Stillinger-Weber (force field) predicts that HgZn3S2Se2 (space group R3m) has a volume per atom of 22 Å³ per atom.
MACE-MPA-0 (machine-learned potential) gives Ce2PdGe (space group #11) a volume per atom of 24 Å³ per atom.
PET-MAD-S 1.6 (machine-learned potential) predicts that Ca3Y (space group #65) (at 2 gigapascals) has a volume per atom of 37 Å³ per atom.
r²SCAN+rVV10 predicts that NbWRe2Te8 (space group #25) has a volume per atom of 26 Å³ per atom.